Simulation summary

| crystal | space group | functional | result | measured |
|---|---|---|---|---|
| HfRhCuAl | No. 216 | r²SCAN | theoretical density 10.19 g/cc; mean distance to the closest neighbouring atom 2.700 Å; unit-cell edge length a 6.235 Å; average Rh-site bond length (8 nearest neighbors) 2.700 Å | - |
| TiCuAg | No. 107 | r²SCAN | theoretical density 8.061 g/cc; mean distance to the closest neighbouring atom 2.665 Å; unit-cell edge length a 3.243 Å; cell length c 8.588 Å; average Cu-site bond length (9 nearest neighbors) 2.695 Å | - |
| FeP2 | I4/mcm | GGA-PBEsol | theoretical density 5.639 g/cc; mean distance to the closest neighbouring atom 2.297 Å; unit-cell edge length a 5.236 Å; cell length c 5.061 Å; average P-site bond length (15 nearest neighbors) 2.714 Å | FeP2 (Pnnm): density 5.12 g/cm³ (X-ray) |
| Ag5BiF8 | No. 12 | GGA-PBEsol | theoretical density 6.640 g/cc; mean distance to the closest neighbouring atom 2.299 Å; unit-cell edge length a 9.675 Å; cell length b 7.528 Å; cell length c 7.235 Å; interaxial angle β in the conventional cell 121.3 ° | - |
| ordered Hf2Nb2In0.5Ga0.5 | No. 65 | r²SCAN | theoretical density 10.77 g/cc; mean distance to the closest neighbouring atom 2.914 Å; unit-cell edge length a 4.832 Å; cell length b 16.78 Å; cell length c 4.831 Å; average Ga-site bond length (8 nearest neighbors) 2.979 Å | - |
| HfZrN2 | R-3m | r²SCAN | theoretical density 10.44 g/cc; mean distance to the closest neighbouring atom 2.262 Å; unit-cell edge length a 3.218 Å; cell length c 15.83 Å; d_min(Zr–any atom) 2.314 Å | - |
| LiAg3O2 | No. 224 | r²SCAN | theoretical density 6.955 g/cc; mean distance to the closest neighbouring atom 2.413 Å; unit-cell edge length a 5.573 Å; mean interatomic distance between lithium and its 4 nearest neighbouring atoms 2.413 Å; mean interatomic distance between silver and its 4 nearest neighbouring atoms 2.413 Å | LiAg3O2 (Ibam): density 7.04 g/cm³ |
| TaNbCSn | P-3m1 | r²SCAN | theoretical density 10.64 g/cc; mean distance to the closest neighbouring atom 2.390 Å; unit-cell edge length a 3.258 Å; cell length c 13.73 Å; average Ta-site bond length (3 nearest neighbors) 2.196 Å | - |